According to HSE06 hybrid DFT, Rh8Al5Ga3 (space group P1) (P1 order with 50% unlike pairs) (remark: doubtful: it includes the strain energy of another functional's geometry) has a ΔE relative to the P1 ordered structure (58% unlike pairs) of -0.857 meV/atom.

According to MS0, Fe2Si8As3P5 (space group P1) (P1 order with 42% unlike pairs) (remark: doubtful: it includes the strain energy of another functional's geometry) has a ΔE relative to the P1 ordered structure (58% unlike pairs) of -0.054 meV/atom.